formula, system, theory, remark, vacuum level at the polarization's positive face minus that at its negative face [eV]
isolated HfO2(101) slab of 6 cation layers cleaved from the bulk polar orthorhombic Pmn21 phase, "indexed on a 3.4 × 5.1 × 3.8 Å cell, 1 H2O adsorbed on each face per 26 Å² cell, faces labelled by the as-cut polarization", r2SCAN on r2SCAN+rVV10 geometries, "not checked against measurements; the film left that phase as it relaxed, and what it became depends on the search; sensitive to the arrangement of H", -0.33
a free-standing (011) film of 12 cation layers cut from polar orthorhombic (Pca21) Hf0.5Zr0.5O2, "polar axis c, Hf and Zr in alternate planes, bare", PBEsol on r2SCAN+rVV10 geometries, not checked against measurements; it may have no barrier to the lower form; only metastable, -2.69